Calculated properties

formula	system	method	remark	log10 of the frequency factor in s⁻¹ at 25 °C, zero-point term included	intrinsic rate constant at 400 °C with the molecule in place at the bond (log10 of the value in s⁻¹)	log10(r/s⁻¹) for the per-bond rate r at 400 °C and an equilibrium gas pressure of 1 bar	log10 of the frequency factor in s⁻¹ at 400 °C, zero-point term included	intrinsic rate constant at 900 °C with the molecule in place at the bond (log10 of the value in s⁻¹)	log10(r/s⁻¹) for the per-bond rate r at 900 °C and an equilibrium gas pressure of 1 bar
organosilicate glass (SiCOH) with CH3/Si = 2/3 (Si27C18O45H54 model)	reaction Si-CH3 + NH3 → Si-NH2 + CH4 of one molecule with one Si-CH3 bond, at one 1.83 Å bond picked for a low product, with the attacked Si bonded to 3 O and 1 C, and the leaving C to 3 H and 1 Si at angles of 110°, 111° and 113° to the bond	transition-state theory on r2SCAN+rVV10	not checked against measurements; the glass is a bond-switching model; no tunnelling or back reaction	13.3	-4.1	-9.1	12.1	2.4	-2.9